According to vdW-DF2, KNCO (space group R3m) has a minimum optical phonon frequency ω<sub>min</sub> at the Γ point (imaginary modes negative) of 130.8 cm⁻¹. According to r2SCAN+rVV10, Nb<sub>6</sub>Pd<sub>7</sub> (space group R-3m) has a V/N of 16.2 A^3/atom. At the DFT (r2SCAN) level, Sc<sub>3</sub>PtMn<sub>2</sub> (space group P4/mmm) shows a ΔE<sub>f</sub> of -0.51 eV/atom. At the DFT (r2SCAN) level, HgZn<sub>4</sub>SeTe<sub>4</sub> (space group Cm) (under 1.5 GPa) shows a V/N of 27.7 A^3/atom. According to LC-ωPBE, SnMg<sub>5</sub>Se<sub>4</sub>Te<sub>2</sub> (space group P3m1) has a calculated band gap of 5.48 eV. According to revM06, chalcopyrite-type ZnGeP<sub>2</sub> (under biaxial strain of -1.5% in the (110) plane, other dimensions fixed) has a calculated direct gap E<sub>g</sub>,dir of 3.152 eV. In the lab, unstrained ZnGeP2 (chalcopyrite, I-42d) shows a smallest direct gap of 2.37 eV (300 K, A transition, pseudodirect material). At the DFT-PBEsol level, Mn<sub>3</sub>Ta<sub>5</sub> (space group P4/mmm) shows a R(589 nm) of 63.79 %, a refractive index at 589 nm of 4.764, a refractive index at 193 nm of 1.525 and a 193 nm extinction coefficient of 2.956. At the hybrid DFT (HSE06) level, Ti<sub>3</sub>MoCo<sub>3</sub>Al (space group P-6m2) shows a calculated band gap of 0.00 eV. At the DFT-PBEsol level, B2 MgLa (space group Pm-3m) shows a ΔE<sub>f</sub> of -0.09 eV/atom. Experiment gives MgLa (Pm-3m) a formation enthalpy of -0.093232 eV/atom (298 K). At the SevenNet-0+D3(BJ) (machine-learned potential) level, SbAs<sub>7</sub>O<sub>12</sub> (space group P1) shows a V/N of 15.7 A^3/atom. At the HSE06+D3 level, IF<sub>5</sub> (space group Cmc2<sub>1</sub>) (under 2 GPa) shows a longest I–neighbour distance in the first coordination sphere of 1.922 angstrom and a relative volume change of -12.26 %. According to BEEF-vdW, Sr3Rh7Cu2 (space group R-3m) (at 5 GPa) has a near-Fermi-level density of states (DOS, window half-width ≈ 0.4 eV) of 1.109 states/eV per atom. At the r2SCAN+rVV10 level, CaPbTl<sub>2</sub>Se<sub>2</sub>Br<sub>2</sub> (space group R3m) (+3.6% shear, axes [0001] and [11-20]) shows an average nearest-neighbor distance of 3.009 angstrom, a minimum first-shell distance around Pb of 2.987 angstrom and a longest Pb–neighbour distance in the first coordination sphere of 3.154 angstrom. At the LAK level, CdZrSi<sub>2</sub>O<sub>7</sub> (space group C2) shows a ΔE<sub>f</sub> of -3.02 eV/atom. According to DFT (r2SCAN), Li2InGaTe4 (space group I-42m) has a ΔE<sub>f</sub> of -0.76 eV/atom. At the AM05 level, Ca2VCrF10 (space group P-1) (at 6 GPa) shows a net magnetic moment μ of 0.36 μ_B/atom. According to PBEsol+SOC, Ti<sub>3</sub>Co<sub>4</sub> (space group I4/mmm) has a near-Fermi-level density of states (DOS, window half-width ≈ 0.2 eV) of 1.250 states/eV per atom, a maximum local spin moment of 1.395 μ_B and a maximum on-site orbital magnetic moment (absolute value) of 0.068 μ_B. According to PET-OMat-S (machine-learned potential), Sr<sub>3</sub>Fe<sub>2</sub>PbO<sub>9</sub> (space group P-3m1) has a V/N of 13.1 A^3/atom. At the DFT-PBEsol level, Nb<sub>5</sub>MnRh<sub>4</sub> (space group P4/mmm) shows a ΔE<sub>f</sub> of -0.33 eV/atom. At the DFT (r2SCAN) level, MgZn<sub>5</sub>Se<sub>6</sub> (space group R32) shows a V/N of 23.4 A^3/atom. According to PET-OMat-S (machine-learned potential), MgGa<sub>6</sub>Al (space group P4/mmm) (under 10 GPa) has a V/N of 16.0 A^3/atom. According to DFT (r2SCAN), pyrite-type SiO<sub>2</sub> has a mass density of 4.545 g cm⁻³, an average nearest-neighbor distance of 1.816 angstrom, a unit-cell edge length a of 4.445 angstrom and a mean Si-site bond distance (CN = 6) of 1.816 angstrom. As measured, SiO2 (amorphous, fused silica) has a density of 2.21 g/cm³ (298 K). According to SevenNet-0 (machine-learned potential), Hg<sub>3</sub>Pb<sub>4</sub>S<sub>3</sub>Se<sub>4</sub> (space group R3m) (remark: without LO-TO splitting) has an ω<sub>max</sub>(Γ) of 195 cm⁻¹. At the DFT-PBEsol level, Mg<sub>4</sub>ZnS<sub>4</sub>Se (space group P1) shows a conduction-band effective mass of 0.22 mₑ.